| Crystal | System | Functional | Remark | Quadrupole coupling C_Q of ⁶⁷Zn [MHz] | Field-gradient asymmetry η |
|---|---|---|---|---|---|
| InGaZnO4 (amorphous, quench rate = 3 K/ps) | Zn atom (bonded to 5 O at 1.89 to 2.33 Å), sample 1, generated by quenching, no defect introduced | r²SCAN | such values missed their lab check; a learned potential made the glass; the sign means little, as η is near 1 | -27.6 | 0.94 |